InGaZnO₄ in the amorphous phase, Zn atom (bonded to 4 O; 3.29 Å from the defect) at interstitial H (charge -1; as H on metal; nearest metals In at 1.9 Å, Zn at 2.1 Å, Ga at 2.1 Å, Zn at 2.3 Å and In at 3.1 Å) / HSE06 on r2SCAN geometries (remark: such values missed their lab check; a learned potential made the glass; usually not the lowest form at this charge) / QCC C_Q for Zn-67: -33.2 MHz